First-principles data

| formula | space group | case | method | remark | result | expt. |
|---|---|---|---|---|---|---|
| HfTiSiGeO8 | Imm2 | - | DFT (LDA) | - | mean electron effective mass 0.92 electron masses | - |
| Ta2N | P-31m | Bi substituting for Ta, 1 in 18 | optB88-vdW | - | density of states within about 0.4 eV of the Fermi level 0.409 states/eV per atom | - |
| Hf₃Ti₂S₄Se₆ | - | neutral Ti vacancy (V_Ti) (next to 4 S and 2 Se) in a sheet, 30-site supercell | DFT-r2SCAN | - | height between the outermost atoms 3.462 Å | - |
| ordered Sn₀.₄₃₇₅Ge₀.₁₂₅Si₀.₄₃₇₅ | P2 | neutral Sn-on-Ge antisite defect (Sn_Ge), 32-site supercell | DFT-r2SCAN | - | density of states within about 0.4 eV of the Fermi level 0.032 states/eV per atom | - |
| ZnCdHg₂S₃Se | Pm | - | DFT-r2SCAN | - | mean electron effective mass 0.07 electron masses | - |
| ordered CsCl₀.₇₅Br₀.₂₅ (100) | I4/mmm | 3.5 Å thick film | HLE17 | - | theoretical smallest direct gap 5.249 eV | - |
| Zr₂CoGe₂ | C2/m | Hf on the Zr site (Hf_Zr) (15-fold site), 8.33% Hf doping | DFT-r2SCAN | doubtful: the cells may differ in a second way, such as a distortion that only some of them made, so their differences needn't come from the stated change | lattice constant a 9.899 Å; lattice constant c 9.634 Å; mean distance from the doped site to its 15 nearest neighbours 3.025 Å | - |
| Li₂S (010) | Pnma | 7.5 Å thick film | HISS | - | electron affinity 1.4 eV | - |
| CoNi₅Cu₁₀ | Cmmm | - | PET-OMat-S (machine-learned potential) | - | formation energy 0.1 eV per atom | - |
| Mg₃NbIr₄ | P4/mmm | - | HISS | - | density of states within about 0.4 eV of the Fermi level 0.207 states/eV per atom | - |
| Bi₂S₃ | R3̄c | - | DFT-HSE06 | - | theoretical smallest direct gap 2.027 eV | Bi2S3 (Pnma): smallest direct gap 1.7 eV (electrodeposited film) |
| ScS (112̄0) | P6₃/mmc | 5.4 Å thick film | DFT-HSE06 | doubtful: it includes the strain energy of another functional's geometry | surface energy 1.1 J/m² | - |
| Zr₂Pd₉Ge | P4/mmm | neutral Ge-on-Pd antisite defect (Ge_Pd) (site 2 of 4), relative to the pure elements, supercell of 24 atoms | optPBE-vdW | doubtful: it includes the strain energy of another functional's geometry | formation energy 1.9 eV | - |
| Ni3Cu4 | C2/m | (100) surface, 10.8 Å film | DFT-r2SCAN | - | work function 4.4 eV | - |
| MnP-type ZrTe | Pnma | - | WC | - | density of states within about 0.4 eV of the Fermi level 0.482 states/eV per atom | - |
| CrFeCo₂ | P4/mmm | neutral Co vacancy (V_Co), relative to the pure elements, supercell of 32 atoms | r2SCAN+rVV10 | doubtful: it includes the strain energy of another functional's geometry | formation energy 6.2 eV | - |
| Ba₂Se₃ | Cmc2₁ | neutral Ba vacancy (V_Ba), 30-site supercell | DFT-HSE06 | - | mean outward shift of the defect site's first shell of neighbours 0.181 Å; largest shift of a host atom 0.953 Å | - |
| FeRh₄Si₂ | R3̄m | - | DFT-r2SCAN | - | density of states within about 0.4 eV of the Fermi level 0.321 states/eV per atom; spin polarisation near the Fermi level -9.33 %; largest spin moment on one atom 3.314 μB | - |
| SnGe₄SiN₈ | I4̄ | neutral Si-on-Ge antisite defect (Si_Ge), 28-site supercell | DFT-r2SCAN | - | theoretical widest gap near the Fermi level 2.225 eV; theoretical gap between filled and empty levels 2.225 eV | - |
| MnAgZn | P4/nmm | neutral Mn-on-Zn antisite, 24-atom cell | DFT-r2SCAN | doubtful | mean outward shift of the defect site's first shell of neighbours 0.001 Å; largest shift of a host atom 0.252 Å | - |
| Rb2CdZn2O4 | C2/m | - | N12-SX | - | theoretical smallest direct gap 2.583 eV | - |
| Ni₃₁Si₁₂ | P321 | neutral Si vacancy (V_Si) (site 5 of 5), 43-atom cell, Si-rich growth conditions | DFT-HSE06 | doubtful: it includes the strain energy of another functional's geometry | formation energy 3.2 eV | - |
| Hf5Co2Pt | Fmmm | Au substituting for Pt, 1 in 4 | DFT-PBEsol | - | substitution energy 1.2 eV | - |
| Sr₂CaIr (010) | Pnma | 4.8 Å thick film | DFT-HSE06 | doubtful | density of states within about 0.2 eV of the Fermi level 0.492 states/eV per atom | - |
| ordered Sc₂Te₂.₅Se₀.₅ | C2 | - | SevenNet-l3i5+D3(BJ) (machine-learned potential) | - | transverse speed of sound in a polycrystal 1.844 km/s; elastic Debye temperature 202.8 K | - |
| Mg₂CdS₂Se | Cmc2₁ | Au on the Mg site (Au_Mg), 1 of 12 replaced | DFT-PBEsol | doubtful: the moment doesn't fit the electron count, so bands are partly filled on this k-mesh | net spin moment of the cell 0.754 μB; largest spin moment on one atom 0.171 μB | - |
| Mg2NiCoSb2 | Ibam | - | MACE-MPA-0 (machine-learned potential) | - | volume 19 Å³ per atom | - |
| Cs₂LiSb (010) | Cmcm | 13.1 Å thick film | SG4 | - | ionization potential 2.3 eV | - |
| SrMgAg₂In₂ (101̄0) | P3̄m1 | 12.3 Å thick film | WC | doubtful: it includes the strain energy of another functional's geometry | surface energy 1.1 J/m² | - |
| Cu₂In₂S₃Te | C2 | Ag on the Cu site (Ag_Cu), 1 of 8 replaced | DFT-r2SCAN | - | lattice constant a 12.87 Å; lattice constant b 5.742 Å; lattice constant c 5.716 Å; mean distance from the doped site to its 4 nearest neighbours 2.591 Å; change in volume per atom 1.706 % | - |
| Sc4GeTe3 | Cmmm | As substituting for Ge, 1 in 4 | DFT-PBEsol | - | substitution energy -0.9 eV | - |
| RuAsSe | P2₁/c | Cl on the Se site (Cl_Se), 1 of 12 replaced | DFT-HSE06 | - | theoretical widest gap near the Fermi level 0.877 eV; theoretical gap between filled and empty levels 0.877 eV; net spin moment of the cell 1 μB; largest spin moment on one atom 0.384 μB | - |